Computed values

| formula | system | theory | remark | result |
|---|---|---|---|---|
| amorphous SiO2 with a surface OH density of 4.1 nm⁻² | C atom (in C5H13O2Si; bonded to 2 H and 2 C) of the adsorbed product of the step O-H* + Si(nPr)(OMe)3 → O-Si(nPr)(OMe)2* + MeOH, areal coverage of 0.69 per square nanometer | r²SCAN ΔSCF on r²SCAN+rVV10 geometries | its lab check passed, but had no case like this; one small patch, and a learned potential made the glass; the surface is metastable, as it has a lower form; the product may have lower forms | C 1s core-electron binding energy (CEBE) from the adsorbate-free substrate's vacuum level on a scale anchored to one measured line 290.85 eV |
| amorphous HfO2 with a surface OH density of 6.7 nm⁻² | C atom (bonded to 3 H and Si; one of 3 alike) of intact adsorbed SiHMe3, areal coverage of 0.84 per square nanometer | HSE06 ΔSCF on r²SCAN+rVV10 geometries | its lab check passed, but had no case like this; one small patch, and a learned potential made the glass | C 1s core-electron binding energy (CEBE) from the adsorbate-free substrate's vacuum level on a scale anchored to one measured line 289.11 eV |
| amorphous Al2O3 with 7.2 OH per nm² | C atom (in C6H19AlN3; bonded to 3 H and N; C-N 1.48 Å; one of 2 alike) of reacted Al(NMe2)3 (turned into C6H19AlN3 (with H from the slab, on Al and O)), coverage 0.90 per nm² | PBEsol ΔSCF on r²SCAN+rVV10 geometries | its lab check passed, but had no case like this; one small patch, and a learned potential made the glass; the surface is metastable, as it has a lower form; other products may be lower | C 1s core-electron binding energy (CEBE) from the adsorbate-free substrate's vacuum level on a scale anchored to one measured line 291.74 eV |
| bare amorphous InGaZnO4 | C atom (bonded to 3 H and C) of intact adsorbed EtSH, coverage 0.86 per nm² | HSE06 ΔSCF on r²SCAN+rVV10 geometries | its lab check passed, but had no case like this; one small patch, and a learned potential made the glass; at best metastable, as a reacted form is lower | C 1s core-electron binding energy (CEBE) from the adsorbate-free substrate's vacuum level on a scale anchored to one measured line 290.59 eV |
| F/Si(100)-(2×1) (1 ML, one F per dimer atom) | C atom (in C7H5CoO2; bonded to H, 2 C and Co; one of 5 alike) of reacted CoCp(CO)2 (inserted into a surface Si-Si bond), areal coverage of 0.85 per square nanometer | PBEsol ΔSCF on r²SCAN+rVV10 geometries | its lab check passed, but had no case like this; other products may be lower | C 1s core-electron binding energy (CEBE) from the adsorbate-free substrate's vacuum level on a scale anchored to one measured line 290.54 eV |
| (2×2)-O_hcp/Ru(0001) at θ_O = 0.25 | C atom (in C2H6N; bonded to 3 H and N; C-N 1.47 Å) of the adsorbed product of the step SiMe3(NMe2) → SiMe3* + NMe2*, areal coverage of 0.99 per square nanometer | PBEsol ΔSCF on r²SCAN+rVV10 geometries | its lab check passed, but had no case like this; the product may have lower forms | C 1s XPS peak position on a Fermi-referenced binding-energy scale calibrated with one measured line 285.11 eV |
| Mo(110)-(2×1)-O (θ = 1/2, 3-fold hollow sites) | C atom (bonded to 3 H and C; one of 2 alike) of intact adsorbed AlMe2(OiPr), areal coverage of 0.89 per square nanometer | PBEsol ΔSCF on r²SCAN+rVV10 geometries | its lab check passed, but had no case like this; at best metastable, as a reacted form is lower | C 1s XPS peak position on a Fermi-referenced binding-energy scale calibrated with one measured line 284.44 eV |
| Ir(111), with a quarter layer of O in fcc hollows (2×2) | C atom (bonded to H, 2 C and Ru, and to Ir of the surface) of intact adsorbed Ru(EtCp)2, coverage 0.98 per nm² | PBEsol ΔSCF on r²SCAN+rVV10 geometries | its lab check passed, but had no case like this; partly dissociated, with a bond stretched by over 18% | C 1s XPS peak position on a Fermi-referenced binding-energy scale calibrated with one measured line 285.04 eV |
| clean (10-10)-oriented AlN surface | C atom (bonded to H and 2 C) of intact adsorbed acetylacetone (enol), areal coverage of 1.08 per square nanometer | r²SCAN ΔSCF on r²SCAN+rVV10 geometries | its lab check passed, but had no case like this; at best metastable, as a reacted form is lower | C 1s core-electron binding energy (CEBE) from the adsorbate-free substrate's vacuum level on a scale anchored to one measured line 288.88 eV |
| clean (110)-oriented RuAl surface | C atom (in CH3; bonded to 3 H, and to 2 Ru of the surface) of reacted AlMe2(OiPr) (split into C4H10AlO (on Al and Ru) and CH3 (on Ru)), areal coverage of 1.00 per square nanometer | r²SCAN ΔSCF on r²SCAN+rVV10 geometries | its lab check passed, but had no case like this; other products may be lower | C 1s XPS peak position on a Fermi-referenced binding-energy scale calibrated with one measured line 283.90 eV |
| bare W(110) | C atom (bonded to O and Ru, and to 3 W of the surface; one of 3 alike) of intact adsorbed tricarbonyl(2,3-dimethylbutadiene)ruthenium, coverage 0.88 per nm² | RPBE ΔSCF on r²SCAN+rVV10 geometries | its lab check passed, but had no case like this; at best metastable, as a reacted form is lower | C 1s XPS peak position on a Fermi-referenced binding-energy scale calibrated with one measured line 284.79 eV |